Computed values

Rb4Au4Se3S (No. 44)
functional: r2SCAN50
remark: doubtful: it includes the strain energy of another functional's geometry
formation energy referenced to the Cmcm phases of RbAuS and RbAuSe: 1.391 meV per atom